Computed values

[a collision-limit estimate on ωB97M-V//PBE0-D3(BJ) with Lindemann falloff] gas-phase reaction Ru3(CO)12 → Ru3(CO)11 + CO (remark: not checked against measurements): log10 of an upper bound on the rate constant in s⁻¹ (300 °C, in 100 Pa of N2) = 1.8
[a collision-limit estimate on r2SCAN-D4//PBE0-D3(BJ) with Lindemann falloff] the gas-phase reaction SiH3I → SiH3 + I (remark: not checked against measurements): log10 of an upper bound on the rate constant in s⁻¹ (300 °C, in 100 Pa of N2) = -13.3